DFT results

At the DFT-r2SCAN level, K4B5N5F4 (space group #7) shows a net magnetic moment μ of 0.00 Bohr magnetons per atom.